Computed values

ωB97X-D3(BJ) gives gaseous NiH(iPr-amd)⁻ (doublet, anion of: (N,N'-diisopropylacetamidinato)hydridonickel) a distance between the central Ni atom and a coordinating H atom of 1.608 Å, a length of the shortest bond between central Ni and ligand N of 2.108 Å, a maximum Ni–N distance (central atom to ligand) of 2.113 Å, a smallest H–Ni–N bond angle of 147 degrees, a maximum H–Ni–N valence angle of 150 degrees and a N–Ni–N angle of 63 degrees.
LAK on r2SCAN geometries predicts that an In atom (neighbours O at 2.04, 2.04, 2.10, 2.20 and 2.59 Å; nearest metal Zn at 3.00 Å; 2.74 Å from the defect) at an O vacancy (charge +2; the missing O was bonded to 4 In; nearest metals In at 2.6 Å, In at 2.7 Å, In at 2.7 Å, In at 2.8 Å and Zn at 3.4 Å) in amorphous In-Zn oxide (In:Zn = 1:1) (remark: such values missed their lab check, which had only other elements; a learned potential made the glass; includes a lasting rearrangement of the glass) has a ¹¹⁵In quadrupolar coupling constant C_Q of 299 MHz and an asymmetry parameter η of the electric field gradient tensor of 0.46.
CCSD(T) with measured sublimation enthalpies and rev-vdW-DF2's formation energy of the solid predicts that the reaction 3 MoBr4(g) + SiHCl3(g) + 11/2 H2(g) → Mo3Si(s) + 3/2 Br2(g) + 9 HBr(g) + 3 HCl(g) has a 298 K reaction enthalpy of 2.08 eV.
non-spin-polarized r2SCAN+rVV10//rev-vdW-DF2 in VASP gives the reaction CHCCHCC* → CHCCCC* + H* on RuAl(110) (remark: the same calculation in rev-vdW-DF2 missed its lab check; these minima needn't be the lowest) a forward activation energy from the local minimum immediately preceding the transition state of 1.489 eV and a reverse activation barrier from the local minimum immediately after the transition state of 0.654 eV.